Calculated properties

r2SCAN+rVV10 gives La4CoBi2 (space group I4/mmm) a formation energy per atom of -0.78 eV atom⁻¹.
r2SCAN+rVV10 predicts that rhombohedral In2YNaBr6 (space group R3) has a formation energy per atom of -1.49 eV atom⁻¹.
r2SCAN predicts that monoclinic Ni6Zr2Si (space group C2/m) has a formation energy per atom of -0.57 eV atom⁻¹.
r2SCAN predicts that tetragonal Ir3RhLa2Sb4 (space group P-4m2) has a formation energy per atom of -0.82 eV atom⁻¹.